formula & case & functional & remark & result \\
\hline
SiO2(101) (α-cristobalite, 4.9 single silanols/nm²) & band of the O-H stretch of weakly hydrogen-bonded OH bonded to Si (one mode per cell) at the reacting site after the step O-H* + GaMe3 → O-GaMe2* + CH4, computational cell 1.6 nm² in area & PBEsol & the product may have lower forms & mean bond length ⟨r⟩ of the stretching bonds 0.990 angstrom \\
I⁻ + YI2⁺ ion-pair channel of gas-phase YI3 under electron impact & - & PBE0-D3(BJ)//ωB97X-D3(BJ) & not checked against measurements & thermochemical onset at 0 K 7.33 eV \\